MACE-MPA-0 (machine-learned potential) run on AlInN2 (No. 123) finished: energy of mixing from AlN and InN in the Fm-3m structure = 269.5 meV/atom
DFT-PBE run on Al3InN4 (Pm-3m) (remark: doubtful: it includes the strain energy of another functional's geometry) finished: energy of mixing from AlN and InN in the Fm-3m structure = 275.4 meV/atom